Compound  Case  Functional  Remark  Dissociation energy at 0 K [eV]
the gas-phase dissociation TeBr4⁻ → TeBr3 + Br⁻  -  ωB97M-V//ωB97X-D3(BJ)  not checked against measurements  1.97
gas-phase dissociation InH3(OMe2)⁻ (in loosely held pieces) → InH3⁻ + Me2O  -  ωB97M-V//ωB97X-D3(BJ)  not checked against measurements  0.20
gas-phase dissociation of the loosely bound GaCl2(PH3)⁻ complex into GaCl2⁻ and PH3  -  ωB97M-V//ωB97X-D3(BJ)  not checked against measurements  0.13
gas-phase dissociation TiF4(OMe2)⁻ → TiF3(OMe2) + F⁻  -  ωB97M-V//ωB97X-D3(BJ)  not checked against measurements  3.33
the gas-phase dissociation InMe2(acac)⁺ → InMe(acac)⁺ + CH3  acac: acetylacetonato  ωB97M-V//ωB97X-D3(BJ)  not checked against measurements  0.73
gas-phase dissociation HfCl3(StBu)⁺ → HfCl2(StBu) + Cl⁺  -  ωB97M-V//ωB97X-D3(BJ)  not checked against measurements  9.37
the gas-phase dissociation InH(NMe2)2⁺ → In(NMe2)2 + H⁺  -  ωB97M-V//ωB97X-D3(BJ)  not checked against measurements  9.33
reaction SiFClBrI⁺(g) → SiFClBr(g) + I⁺(g)  -  ωB97M-V//ωB97X-D3(BJ)  not checked against measurements  3.51